Calculated properties

Q: What does DFT-HSE06 give for TlInF6 (Pmn21)?
A: The assured HSE06 electron DOS effective mass is 0.39 mₑ and the smallest vertical energy difference, up to 5 eV, between the electron band and the next band near the conduction band edge in HSE06 is 2.65 eV.